First-principles data

compound	space group	theory	result
FeAu	P4/mmm	r²SCAN	crystal elongation from the Wulff construction 1.077; flatness of the Wulff polyhedron 1; Wulff-averaged surface energy 1.37 J/m²; E_f of a 5 nm nanoparticle 0.274 eV/atom; sphericity of the equilibrium crystal shape 0.95
Nb2Si	#140	r²SCAN+rVV10	crystal elongation from the Wulff construction 1; flatness of the Wulff polyhedron 1.1; relative area of the most exposed facet family in the Wulff construction 39 %; Wulff-averaged surface energy 2.828 J/m²; E_f of a 5 nm nanoparticle -0.291 eV/atom; sphericity of the equilibrium crystal shape 0.98
CrB-type vanadium monoboride	-	r²SCAN	crystal elongation from the Wulff construction 1.05; flatness of the Wulff polyhedron 1.03; relative area of the most exposed facet family in the Wulff construction 53.4 %; Wulff-averaged surface energy 3.77 J/m²; E_f of a 5 nm nanoparticle -0.647 eV/atom; sphericity of the equilibrium crystal shape 0.93
RbHgSb	#194	r²SCAN+rVV10	crystal elongation from the Wulff construction 1; flatness of the Wulff polyhedron 1.12; Wulff-averaged surface energy 0.394 J/m²; E_f of a 5 nm nanoparticle -0.342 eV/atom; sphericity of the equilibrium crystal shape 0.94